compound & symmetry & theory & result \\
\hline
LaAuGe & #194 & r2SCAN & formation energy -0.97 eV atom⁻¹ \\
Nb$_{5}$PdPt$_{4}$ & #123 & r2SCAN & worst-axis resistivity scaling figure of merit ρ$_{0}$ × λ 12.5 ×10⁻¹⁶ Ω m² \\